DFT results

K₅CoSeO₂ [P4/mmm] by DFT-HSE06 (remark: doubtful) → computed width of the largest electronic gap close to EF 2.186 eV
(100) YInV₂O₈ surface [I4̄m2], 7.0 Å film by r2SCAN+D3(BJ)-ATM → surface formation energy 0.71 J/m2
(010) Li₂BrI surface [Cm], 10.8 Å film by DFT-HSE06 → surface formation energy 0.14 J/m2
In5N3P2 [R3m], neutral N vacancy (site 1 of 3), 30-atom cell, from the pure elements by PET-OMAD-S (machine-learned potential) → ΔEf 1.06 eV
Mg₂Zn₃S₄Se [Cm] by DFT-HSE06 → unit-cell edge length a 20.51 angstrom, b-axis length 3.941 angstrom, cell parameter along the c axis 5.571 angstrom, density 3.464 g/cm3, average nearest-neighbor distance ⟨dNN⟩ 2.382 angstrom, angle between the a and c axes of the conventional cell 105.8 deg
InAl₇N₈ [Cm], neutral interstitial N, 32-atom cell, from the pure elements by PET-OMat-S (machine-learned potential) → ΔEf 3.84 eV
Pt₅AlSi [P4/mmm], Ga substituting for Al, 1 in 4 by SOGGA11 → ΔE_sub 1.28 eV
Hf₂Zr₇ [P6̄2m], Ti substituting for Zr (11-fold site), 1 in 21 by DFT-PBEsol → mean density of states in a window of roughly ±0.4 eV centred on EF 1.155 states/eV per atom
BaSrCl4 [R-3m], (11-20) surface, 5.0 Å film by DFT-r2SCAN → E_vac − E_VBM 6.88 eV
HfTaNi₆ [P6̄m2] by DFT-HSE06 → mean density of states in a window of roughly ±0.4 eV centred on EF 0.281 states/eV per atom
(010) ScNb₂O₆ surface [P2₁/c], 7.1 Å film by DFT-r2SCAN → average nearest-neighbor distance ⟨dNN⟩ 1.907 angstrom, vertical distance between the film's topmost and bottommost nuclei 6.903 angstrom, minimum atomic pair distance r_min 1.814 angstrom
Au₁₂AgIn₃ [Amm2] by DFT-HSE06 → mean density of states in a window of roughly ±0.4 eV centred on EF 0.251 states/eV per atom
Cs₄BeP₂ [R3̄m], neutral vacant Cs site (16-fold site), 28-atom cell by WC → computed width of the largest electronic gap close to EF 1.192 eV, computed HOMO-LUMO energy gap ΔEHL 0.000 eV
Hf₂ZnC [P6₃/mmc] by DFT-PBEsol (remark: without LO-TO splitting) → highest optical phonon frequency at Γ 594 cm-1
NbIr3 [Pm-3m] by BLYP → mean density of states in a window of roughly ±0.4 eV centred on EF 0.466 states/eV per atom
wurtzite magnesium selenide by DD-r2SCANH → computed bandgap 4.48 eV [lab value: MgSe (zinc blende, F-43m): band gap = 4.05 eV (300 K)]
GaAl₃N₃Sb [P3m1], 2D form, 2 layers by DFT-r2SCAN (remark: doubtful: the differences between the cells may be largely numerical noise or rounding) → E_vac − EF 4.67 eV
(110) CsIF surface [I4/mmm], 12.3 Å film by SevenNet-l3i5+D3(BJ) (machine-learned potential) → surface formation energy 0.16 J/m2
Pt₂SSe₂Te [P2₁] by DFT-HSE06 → computed width of the largest electronic gap close to EF 1.816 eV, computed HOMO-LUMO energy gap ΔEHL 1.816 eV
Sr₅Pb₃F [Fmmm], neutral vacant Sr site (4-fold site), 36-atom cell, from the pure elements by r2SCAN+SOC (remark: doubtful: it includes the strain energy of another functional's geometry) → ΔEf 2.25 eV
Bi₂Te₃ (bismuth telluride), 2D form by r2SCAN+D3(BJ) → CBM depth below vacuum 4.15 eV
C₃N [Cmmm], neutral vacant N site, 32-atom cell by r2SCAN+D3(BJ) → average outward movement of the atoms coordinating the defect site -0.609 angstrom, maximum atomic displacement in the host lattice 0.609 angstrom
Ca2NbN3 [C2/c], (001) surface, 5.3 Å film by DFT-HSE06 → computed minimum direct band gap 2.779 eV
MnPt₂Se₆ [C2/m], 2D form, 2 layers by DFT-r2SCAN → maximum site-projected spin moment 3.351 μB
NaAgF2 [P63/mmc], Cd substituting for Na, 1 in 8 by DFT-HSE06 → computed width of the largest electronic gap close to EF 2.856 eV, computed HOMO-LUMO energy gap ΔEHL 0.000 eV
AgBiF4 [I41md], (110) surface, 10.8 Å film by DFT-PBEsol → average nearest-neighbor distance ⟨dNN⟩ 2.203 angstrom, vertical distance between the film's topmost and bottommost nuclei 9.435 angstrom, minimum atomic pair distance r_min 2.122 angstrom
Na₆OTe₂ [P3̄m1], neutral vacant Na site, 27-atom cell, from the pure elements by DFT-HSE06 (remark: doubtful: it includes the strain energy of another functional's geometry) → ΔEf 2.67 eV
OsO₂Cl₂ [I4/mmm] by rMS-RPBEl → mean density of states in a window of roughly ±0.2 eV centred on EF 0.673 states/eV per atom, spin polarization near the Fermi level -31.48 %, maximum site-projected spin moment 0.290 μB
HfSnSe₄ [P2₁/m], 2D form, 2 layers by rev-vdW-DF2 → CBM depth below vacuum 5.45 eV
Heusler FeCo2Ge [Fm-3m], Ni substituting for Fe, 12.5% Ni by DFT-r2SCAN → mean density of states in a window of roughly ±0.4 eV centred on EF 0.341 states/eV per atom, spin polarization near the Fermi level -12.10 %, total spin magnetic moment of the cell 45.44 μB, maximum site-projected spin moment 3.130 μB
(110) Ca₃Pd₂As₄ surface [C2/m], 8.1 Å film by r2SCAN+SOC → mean density of states in a window of roughly ±0.2 eV centred on EF 0.359 states/eV per atom
SrCuSi3 [I4mm], As substituting for Si (5-fold site), 1 in 27 by optB88-vdW → mean density of states in a window of roughly ±0.4 eV centred on EF 0.230 states/eV per atom